1. Cu2HgSnS4 (Ama2): DFT-r2SCAN electronic DOS in a window of about ±0.4 eV centered on the Fermi energy 0.262 states/eV per atom, relative energy vs. I-42m ordering 73.62 meV/atom
2. GaInO3 (C2/c): DFT-HSE06 average distance from the In site to its 6 nearest neighbors 2.181 Å